First-principles data

crystal, space group, system, method, remark, result
tetragonal Na₂Ba₃Sc₂O₅Se₂, I4/mmm, "element: Na, temperature: 600, vacancies: 2", "PET-MAD, by classical dynamics", -, "log₁₀ D_tr of Na (or upper bound) at 600 K for a vacancy fraction of 2% on its sublattice (universal-potential MD) -6.57 cm²/s; log₁₀ of the MD-simulated 600 K Na ionic conductivity σ (Na vacancy fraction 2%, universal MLIP, may be an upper limit) -1.94 S/cm; activation energy for Na diffusion with 2% Na vacancies from MD with a universal potential 0.21 eV"
delafossite YCuO2, R-3m, "gap: HSE06, wavelength: 589, thickness: 500", "an independent-particle absorption spectrum (r2SCAN, shifted to HSE06's gap)", -, calculated blueshift of the optical absorption onset from the electronic band gap 0.10 eV; index of refraction at 589 nm 2.13; refractive-index anisotropy at 589 nm 0.182
hexagonal YHgP₃O₉, P6̄c2, -, r2SCAN, -, calculated VBM–CBM gap 4.78 eV
HO-Si(O)(O)-O-Si-OH dimer structure (ε = +1%), -, -, PBE, -, strain and steric energy -0.26 eV per dimer
tetragonal RaPd₂P₂, P4/nmm, -, r2SCAN, -, density ρ 7.64 g/cm³; formation energy ΔE_cp relative to the most competing phases 118 meV atom⁻¹; crystal binding energy relative to isolated atoms 4.01 eV/atom; D(E_F) 0.56 per eV per atom
monoclinic GdBi₂AuO₆, P2/m, -, r2SCAN, -, net magnetic moment μ 0.00 μ_B/atom
Ca6Sn2ON, Fm-3m, (111) surface, r2SCAN, -, surface energy 1.06 J/m²
"GaAs, doped with 10^17 cm⁻³ Be, grown at 650 °C with anion share 0.4 and 10^−1 bar of hydrogen, annealed at 550 °C", -, -, HSE (33% exact exchange) defect energies in mass action, "in holes, at the solubility limit", log₁₀ of the upper limit on doping in cm⁻³ 19.38